DFT results

MACE-MPA-0 (machine-learned potential) run on NiAs-type IrSn (P63/mmc), +1.5% biaxial strain in the (11-20) plane, other dimensions held (remark: without LO-TO splitting) finished: highest phonon wavenumber at q = 0 (without LO–TO splitting) = 145 cm-1
r2SCAN run on GaHfIrMg (F-43m) (remark: without LO-TO splitting) finished: highest phonon wavenumber at q = 0 (without LO–TO splitting) = 282 cm-1
r2SCAN run on ZrRuFeSn (F-43m), +2.4% uniaxial strain along [110], other dimensions held (remark: without LO-TO splitting) finished: highest phonon wavenumber at q = 0 (without LO–TO splitting) = 224 cm-1
r2SCAN+D3(BJ) run on Br2H5N (Imm2), at 2 GPa (remark: without LO-TO splitting) finished: highest phonon wavenumber at q = 0 (without LO–TO splitting) = 3264 cm-1
r2SCAN run on AgGa3As2Se2 (P-4m2), -1.2% biaxial strain in the (110) plane (remark: without LO-TO splitting) finished: highest phonon wavenumber at q = 0 (without LO–TO splitting) = 279 cm-1
PET-MAD-S 1.6 (machine-learned potential) run on LuS4Ta (C2/c), +0.5% uniaxial strain along [001] (remark: without LO-TO splitting) finished: highest phonon wavenumber at q = 0 (without LO–TO splitting) = 441 cm-1
PBEsol run on Li6PO5I (F-43m) (remark: without LO-TO splitting) finished: highest phonon wavenumber at q = 0 (without LO–TO splitting) = 997 cm-1
SevenNet-l3i5 (machine-learned potential) run on Al2AsGa2N5 (R3m), on the lattice of InGa2Al2N5 (remark: without LO-TO splitting) finished: highest phonon wavenumber at q = 0 (without LO–TO splitting) = 737 cm-1
LDA run on Co3Si (P6_3/mmc), +2.4% uniaxial strain along [0001] (remark: without LO-TO splitting) finished: highest phonon wavenumber at q = 0 (without LO–TO splitting) = 366 cm-1
SevenNet-0 (machine-learned potential) run on A15 AsV3 (remark: without LO-TO splitting) finished: highest phonon wavenumber at q = 0 (without LO–TO splitting) = 229 cm-1
r2SCAN run on ZrGa2 (P6/mmm), +4.5% shear strain between [0001] and [11-20] (remark: without LO-TO splitting) finished: highest phonon wavenumber at q = 0 (without LO–TO splitting) = 299 cm-1
HSE06 run on MgTiAu4 (Cmmm) (remark: without LO-TO splitting) finished: highest phonon wavenumber at q = 0 (without LO–TO splitting) = 263 cm-1
N12 run on InKO2 (P6_3/mmc), +1% biaxial strain in the (11-20) plane (remark: without LO-TO splitting) finished: highest phonon wavenumber at q = 0 (without LO–TO splitting) = 497 cm-1
B3LYP run on Ti2Si5C7 (R3m) (remark: without LO-TO splitting) finished: highest phonon wavenumber at q = 0 (without LO–TO splitting) = 904 cm-1
PET-OMat-S+D3(BJ) (machine-learned potential) run on GeNaP (P3m1) (remark: without LO-TO splitting) finished: highest phonon wavenumber at q = 0 (without LO–TO splitting) = 370 cm-1
rev-vdW-DF2 run on BrIrTe (P3m1) (remark: without LO-TO splitting) finished: highest phonon wavenumber at q = 0 (without LO–TO splitting) = 219 cm-1
PET-OMat-S (machine-learned potential) run on C2NbSi2W3 (P3m1) (remark: without LO-TO splitting) finished: highest phonon wavenumber at q = 0 (without LO–TO splitting) = 603 cm-1
BEEF-vdW run on L12 trinickel silicide, +6.75% shear strain between [110] and [001] (remark: without LO-TO splitting) finished: highest phonon wavenumber at q = 0 (without LO–TO splitting) = 339 cm-1
r2SCAN run on ScNbCo4 (F-43m), +2% biaxial strain in the (110) plane (remark: without LO-TO splitting) finished: highest phonon wavenumber at q = 0 (without LO–TO splitting) = 328 cm-1
LDA run on Y2C electride (R-3m) (remark: without LO-TO splitting) finished: highest phonon wavenumber at q = 0 (without LO–TO splitting) = 405 cm-1
r2SCAN run on sulvanite-type Cu3VTe4 (P-43m) (remark: without LO-TO splitting) finished: highest phonon wavenumber at q = 0 (without LO–TO splitting) = 291 cm-1
MACE-MPA-0 (machine-learned potential) run on AgBaLaO4 (I4mm) (remark: without LO-TO splitting) finished: highest phonon wavenumber at q = 0 (without LO–TO splitting) = 590 cm-1
HSE06 run on AuLi4 (I4/mmm) (remark: without LO-TO splitting) finished: highest phonon wavenumber at q = 0 (without LO–TO splitting) = 410 cm-1
r2SCAN run on Ba3PtO4 (I4/mmm), +1% biaxial strain in the (001) plane, other dimensions held (remark: without LO-TO splitting) finished: highest phonon wavenumber at q = 0 (without LO–TO splitting) = 599 cm-1